Simulation summary

orthorhombic AlCaCu$_{2}$Ga in Imm2 / r²SCAN / mean Bader charge on calcium atoms: 1.38 e / mean Bader charge on copper atoms: -0.81 e / mean Bader charge on gallium atoms: -0.99 e / mean Bader charge on aluminum atoms: 1.23 e